Calculated properties

[binary-encounter-Bethe (BEB) theory on Hartree-Fock orbitals with an ωB97M-V threshold] gaseous Mo(NtBu)2(OH), name: bis(tert-butylimido)(hydroxo)molybdenum (remark: not checked against measurements; Hartree-Fock's electronic state may differ from DFT's): total electron-impact ionization cross section at 8 eV = 0.0467 Å², total electron-impact ionization cross section at 10 eV = 0.320 Å², total electron-impact ionization cross section at 12 eV = 0.987 Å², total electron-impact ionization cross section at 15 eV = 3.17 Å², total electron-impact ionization cross section at 20 eV = 9.58 Å², total electron-impact ionization cross section at 30 eV = 19.4 Å²
[DFT-r2SCAN] non-crystalline In–Ga–Zn oxide with [In]:[Ga]:[Zn] = 1:3:2, Ga atom (bonded to 4 O; 2.47 Å from the defect) at interstitial H (charge +1; as a hydroxyl; nearest metals Ga at 2.5 Å, Zn at 2.6 Å, Zn at 2.6 Å, Zn at 2.7 Å and Zn at 2.7 Å) (remark: not checked against measurements; a learned potential made the glass; without the cell's charged background, about 0.2 eV higher per unit of positive charge; with the core hole its sign may differ): Ga 1s binding energy shift without final-state effects, relative to the Ga average in the defect-free film = 0.34 eV, Ga 1s binding energy shift in the initial-state approximation, relative to the same atom without the defect = 0.46 eV
[r²SCAN ΔSCF on r²SCAN+rVV10 geometries] CH3-terminated amorphous SiO2 (4.1 Si-CH3 nm⁻²), C atom (in a molecule with no bond to the surface; bonded to N and 2 C; C-N 1.36 Å, C-C 1.39 to 1.41 Å) of intact adsorbed benzotriazole, surface coverage 0.69 nm⁻² (remark: its lab check passed, but had no case like this; one small patch, and a learned potential made the glass): C 1s binding energy (referenced to the vacuum level of the adsorbate-free surface, calibrated to one measured line) = 290.48 eV
[HISS] oxygen vacancy in amorphous In–Ga–Zn–O (In:Ga:Zn = 3:2:1), structure 2, 174 atoms per cell (remark: a learned potential made the glass; not checked against measurements; the highest saddle's energy is only estimated; corrected for the glass's own relaxation): long-range migration barrier from the lowest-energy site, charge state +2 = 1.71 eV
[LAK on r²SCAN geometries] melt-quenched amorphous InGaZnO4 (quench rate 270 K/ps), Zn atom (bonded to 5 O; 3.59 Å from the defect) at an O vacancy (charge 0; the missing O was bonded to 1 Ga and 2 Zn; nearest metals Ga at 1.5 Å, Zn at 1.7 Å, Zn at 1.9 Å, Ga at 2.7 Å and Ga at 2.7 Å) (remark: such values missed their lab check; a learned potential made the glass; includes a lasting rearrangement of the glass): C_Q(⁶⁷Zn) = 19.6 MHz
[r²SCAN with a full core hole] Ga2O3 (amorphous), O atom (neighbours Ga at 1.81 Å (which has 4 O), Ga at 1.81 Å (4 O); 2.89 Å from the defect) at an O vacancy (charge 0; the missing O was bonded to 3 Ga; nearest metals Ga at 1.4 Å, Ga at 1.5 Å, Ga at 2.3 Å, Ga at 3.2 Å and Ga at 3.6 Å) (remark: such values missed their lab check; a learned potential made the glass): change in oxygen K-edge X-ray absorption onset energy from that of the same atom without the defect = -1.04 eV, ΔE_centroid (O K-edge XAS, relative to the same atom without the defect) = -0.51 eV
[r²SCAN+rVV10//rev-vdW-DF2] dissociation of adsorbed CH2CHCHC into adsorbed CHCHCHC and H on Ni(111) (remark: not checked against measurements): energy change of the surface reaction, each species adsorbed on its own = -0.06 eV
[r²SCAN-D4//ωB97X-D3(BJ)] gas-phase abstraction reaction of GaF3 with SiH3 to give GaF2 and SiH3F (remark: the same calculation in ωB97M-V missed its lab check on activation energies): ΔH‡(298 K) relative to separated reactants on the doublet surface = -51.3 kJ/mol
[LDA on r²SCAN geometries] Be in P63/mmc, coherent twin boundary on (10-11) (remark: not checked against measurements): planar fault energy = 475 mJ/m²
[DFT-HSE06] zinc-blende GeSi in F-43m, interstitial Ta (remark: a lower state may be missing; this method missed its lab check): lowest thermodynamically stable charge state = -1 e
[CCSD(T)//ωB97X-D3(BJ)] gas-phase ion-pair formation e⁻ + nBuOH → CH3CH2CH2CHOH⁺ + H⁻ + e⁻, parent molecule: 1-butanol (remark: not checked against measurements): 0 K thermochemical limit for the reaction = 9.78 eV
[DFT (LDA)] 1L WSSe (S-W-Se, S side down) on 1L WSe2 in the AbA BcB configuration, atomic planes listed from the bottom, A/B/C for anions, layers strained to share one in-plane unit cell (remark: not checked against measurements): interlayer distance between facing atomic planes = 2.948 angstrom, potential step (top vacuum minus bottom vacuum) = 508.2 mV, interlayer shear phonon frequency with the layers treated as rigid = 18.9 cm-1, out-of-plane rigid-layer mode frequency = 27.6 cm-1
[B2GP-PLYP-D3(BJ)//ωB97X-D3(BJ)] dipolar dissociation (DD) channel e⁻ + ZrCl4 → Cl⁻ + [ZrCl3]⁺ + e⁻ (gas phase) (remark: not checked against measurements): 0 K thermochemical limit for the reaction = 9.25 eV
[DFT-PBEsol] Sr-doped monoclinic ZrO2 (P21/c) with Sr on 3.12% of cation sites and charge-compensating vacancies on 1.56% of O sites, epitaxially strained to the (001) plane of the polar phase at +3% biaxial strain, in its own lowest-energy orientation, single Zr31SrO63 SQS (remark: not checked against measurements): ΔE relative to the polar Pca2_1 film = -99.3 meV per formula unit
[rev-vdW-DF2] Al(CH3)3* → Al(CH3)2* + CH3* on Ru(0001) with 5.9 CH3/nm² preadsorbed, 1.02 nm² of surface per periodic cell (remark: the layer rearranges into a higher form than its reference, and a lower one may exist): r(Al···C) of the scissile bond in the transition structure = 3.44 angstrom, ν‡ (magnitude of the imaginary frequency, fixed slab) = 69 cm-1, total net Bader charge of the adsorbed species in the TS geometry = 0.31 e, ΔZPE‡ (forward) = -0.07 eV
[ωB97M-V/SMD//B3LYP-D4 with no outer waters] aqueous [Cr(NH3)4(H2O)2]³⁺ ion, geometry: octahedral, multiplicity: 4: lowest Wiberg bond order from Cr to ammonia = 0.38, highest Wiberg bond order from Cr to ammonia = 0.43, Wiberg bond index (WBI) of the Cr–water bond = 0.30
[r²SCAN + Boltzmann transport with a constant mean free path] kingstonite (Rh3S4) in C2/m, r2SCAN structure, axes c < a < b (remark: this method missed its lab check; the mean Hall coefficient's sign depends on the scattering that is assumed): ordinary R_H at 295 K (low-field limit, directional average, negative if electron-like) = 11.8 ×10⁻¹⁰ m³/C
[r²SCAN+rVV10] free-standing (-111) slab of monoclinic (P21/c) Hf0.5Zr0.5O2 with 5 cation layers, Hf planes alternating with Zr planes, each surface with 4 excess O bound as peroxo species per 44 Å² cell (remark: not checked against measurements): average bond length d_avg of O coordinated to 3 metal atoms at the surface with higher E_vac = 2.07 angstrom, average Bader charge of O bonded to 3 cations at the surface with the higher vacuum level = -1.29 e, average bond length d_avg of O coordinated to 4 metal atoms at the surface with higher E_vac = 2.20 angstrom, average Bader charge of O bonded to 4 cations at the surface with the higher vacuum level = -1.35 e, mean bond length of peroxide O bound to 1 cation (at the face with the higher vacuum level) = 2.02 Å, mean Bader charge of peroxide O bound to 1 cation (at the face with the higher vacuum level) = -0.48 e
[HSE06 on r²SCAN geometries] amorphous In-Ga-Zn oxide (In:Ga:Zn = 4:2:3), O atom (bonded to 1 In and 2 Ga; 1.99 Å from the defect) at interstitial H (charge -1; as a hydroxyl; nearest metals Zn at 2.4 Å, Zn at 2.4 Å, Ga at 2.5 Å, Zn at 2.6 Å and Ga at 2.8 Å) (remark: such values missed their lab check; a learned potential made the glass; it may ionize in a larger cell; metals trap two of the electrons, and in HSE06 such forms are almost never as stable as charge +1): nuclear quadrupole coupling constant C_Q of ¹⁷O = 4.94 MHz
[PBE0-D3(BJ)//ωB97X-D3(BJ)] HfF2 + H⁺ + 2e⁻ channel in the electron ionization of gas-phase HfHF2 (remark: not checked against measurements; the spin-orbit correction may lower a closed shell slightly too much): 0 K thermochemical limit for the reaction = 16.68 eV
[LAK] platinum-electrode stack, Pt(111)/a-SiO2/Pt(111), with one oxygen vacancy, interface #1, 8.5 Å from the electrode's outermost atomic layer, in amorphous SiO2, CN = 2 (Si), 9.9×10¹³/cm² (remark: one site in one model; includes a wider rearrangement of the stack; run without spin; not checked against measurements): E_f at the electrode's E_F (O2 molecule reference) = 5.10 eV, ΔE_scav for O from this site to an interstitial position in the bulk-like part of the electrode (< 0 favourable) = 5.64 eV, ΔE for O transfer from this site to the nearest interface (negative = exothermic) = 3.51 eV
[r²SCAN+rVV10] non-crystalline SiBCN with 8 atom % H (represented by Si28B24N54C8H10), one CO2 molecule, lowest-energy interstitial site of one cell, centre 2.62 Å from the nearest pristine host atom, shortest contact with the host O···H 2.07 Å, static configuration (remark: the glass is a bond-switching model; for the intact gas, which may also react with the glass): molecular Bader charge = -0.06 e, r_max (longest bond in the molecule) = 1.169 angstrom, maximum atomic displacement of the glass = 0.12 angstrom, glass-network distortion energy ΔE_dist = 0.04 eV
[r²SCAN+rVV10] O-adsorbed Cu(111) (θ = 27.3 O/nm², initially adsorbate-free surface), reaction 1/2 O2(g) → O(surface), simulation cell with a 0.66 nm² cross-section parallel to the surface (remark: this method missed its lab check; a rebuilt layer, which a real surface needn't reach): mean energy of reaction for building up this coverage from zero = -1.50 eV, mean differential reaction energy over the coverage step from 18.2 per nm² to this coverage = -1.41 eV
[DFT-HSE06] Σ29 (423)[11-2] symmetric tilt grain boundary in diamond-cubic C (remark: not checked against measurements; may not be converged): work of separation = 8.69 J/m^2
[LAK on r²SCAN geometries] GaN (P63mc) with O on 2.08% of the N sites (9.2×10²⁰ cm⁻³), periodic array of neutral dopants, at the undoped r2SCAN lattice, no spin-orbit coupling (remark: not checked against measurements): Fermi energy measured from the bottom of the conduction band in the dopant-free host with as many added electrons and a uniform neutralizing background = 1.137 eV
[transition-state theory on r²SCAN+rVV10] amorphous HfO2 with 6.7 OH per nm², H2O adsorbed on a full inhibitor layer of (dimethylamino)trimethylsilane (bound by SiMe3(NMe2) + H* → SiC3H9* + C2H7N; 2.5 per nm²), 1.19 nm² cell, gas at 10 Pa (remark: this method missed its lab check on layers' densities and losses; one patch of a glass that a learned potential made): common logarithm of the fraction of sites occupied by the intact molecule at equilibrium at 250 °C, disregarding reactions = -3.0
[DD-PBE0 on HSE06 geometries] bixbyite In2O3 in Ia-3, vacancy of In, charge -2, spin 1/2, on the In site with 6 O at a mean 2.19 Å, about C1 symmetry, nucleus: In with 6 O at 2.09 to 2.28 Å, 4.91 Å from the atom with the most spin (remark: this charge is never the stable one): C_Q(¹¹⁵In) = -139 MHz, N↑ − N↓ in the atom's Voronoi cell = 0.000 electrons
[DFT-r2SCAN] TiN in Fm-3m, dissolved Mn, rich limits set by the pure elements or spontaneous vacancies, ignoring other compounds (remark: not checked against measurements): equilibrium interstitial diffusion activation energy Q in the Ti-rich limit, measured from its lowest-energy site = 6.04 eV, equilibrium interstitial diffusion activation energy Q in the N-rich limit, measured from its lowest-energy site = 8.26 eV
[ωB97X-D3(BJ)] gaseous SnCl2I⁺, singlet, cation of: dichloroiodotin: ω_harm (mode 1 of 6, numbered by increasing wavenumber) = 75 cm-1, ω_harm (mode 2 of 6, numbered by increasing wavenumber) = 98 cm-1, ω_harm (mode 3 of 6, numbered by increasing wavenumber) = 107 cm-1, ω_harm (mode 4 of 6, numbered by increasing wavenumber) = 251 cm-1, ω_harm (mode 5 of 6, numbered by increasing wavenumber) = 442 cm-1, ω_harm (mode 6 of 6, numbered by increasing wavenumber) = 464 cm-1
[RPBE//rev-vdW-DF2] CHNH2_ad → NH2_ad + CH_ad on NiSi(010) (Ni/Si-term., b < a < c) (remark: not checked against measurements): energy change of the surface reaction, each species adsorbed on its own = -0.48 eV
[optB88-vdW//r²SCAN+rVV10] hydroxylated monoclinic ZrO2(-111), with 4.5 bridging OH per nm², reaction O-H* + HfCp(OMe)3 → O-Hf(OMe)3* + CpH (HfCp(OMe)3 = (cyclopentadienyl)trimethoxohafnium), 1.33 nm² cell (remark: not checked against measurements): reaction energy with the products still adsorbed, referenced to the separated reactants = -3.26 eV, energy of the separated products relative to the separated reactants = -2.51 eV, reaction energy for desorption of the gaseous product = 0.75 eV
[r²SCAN+rVV10+SOC] C on S's site in free-standing monolayer MoS2 (2H) under 2% biaxial tension (remark: such values missed their lab check): (0/−) thermodynamic transition level above the valence band edge = 1.17 eV, (0/−) thermodynamic transition level below the conduction band edge = 0.12 eV, position of the 0/-1 defect transition level relative to E_vac = -4.85 eV